Crystal	Symmetry	Functional	Formation energy [eV/atom]
ThReB₄	Cmmm	r2SCAN	-0.6
TlInS₂-III	P6₃/mmc	r2SCAN	-0.7
GaGe₃As	R3̄m	r²SCAN+D4	-0.1
LiCaGe	Pnma	r2SCAN	-0.5